With r²SCAN, we obtain for Lu3Mg2CrS8 (R-3m) a calculated band gap of 1.74 eV.

With r²SCAN, we obtain for Sc6Ir2In (Immm, No. 71) an interband ε2 (0.5 eV) of 57, an interband ε2 (0.75 eV) of 41, an interband ε2 (1 eV) of 39, an interband ε2 (1.25 eV) of 34, an interband ε2 (1.5 eV) of 25 and an interband ε2 (2 eV) of 17.

Calculations on LaPt2Ge (Cmcm) with r²SCAN yield an elastic constant (C44) of 37.2 GPa, an elastic constant (C55) of 1.9 GPa and an elastic constant (C66) of 24.6 GPa.

Calculations on TlBSe3 (Cc, No. 9) with r²SCAN yield an electron density of states mass of 0.68 m_e, an effective density of conduction states at 300 K of 1.4e+19 per cm³, a distance to the next conduction band of 0.73 eV, a hole mass of 1.2 m_e, a hole density of states mass of 1.5 m_e and an effective density of valence states at 300 K of 4.4e+19 per cm³.